[r2SCAN+rVV10] rhombohedral YSi₃ (R-3m): atomic volume = 19.9 A^3/atom